First-principles data

monoclinic BaI2O6 (space group C2/c, no. 15), Cl_O (site 3 of 3), site fraction 1/24 by HSE06 => calculated largest E_g near the Fermi energy 1.672 eV, calculated energy of the lowest unoccupied state relative to the highest occupied state 1.549 eV, net μ_spin per cell 1 Bohr magnetons, largest atomic spin magnetic moment 0.149 Bohr magnetons
intermetallic Pd2Ni, (001)-oriented film, thickness ≈ 12 Å, indexed as {110} in the underlying cubic cell, Pt substituted for the outermost Pd by PBEsol => density of electronic states g(E) within roughly 0.2 eV on either side of the Fermi level 1.697 states/eV per atom, degree of spin polarisation around E_F -64.19 %, largest atomic spin magnetic moment 0.931 Bohr magnetons